Task: estimate the rVV10 result for Ge₈H₁₉AlCl₂N₂ (P2₁) (remark: without LO-TO splitting).
Answer: highest optical phonon frequency at Γ 2118 1/cm

Task: estimate the LDA result for MgMnF₆ (Fm3̄m) (spins 90° spiral).
Answer: magnetization M 0.00 μ_B/atom

Q: What does LAK give for C5H13Cl3N2Cd (P21) (on the lattice of C5H13Cl3N2Zn)?
A: The conduction-band effective mass is 1.24 mₑ.

Task: estimate the RS-DDH result for cubic zinc dioxide (+1.5% uniaxial strain along [111]).
Answer: theoretical minimum direct band gap 5.222 eV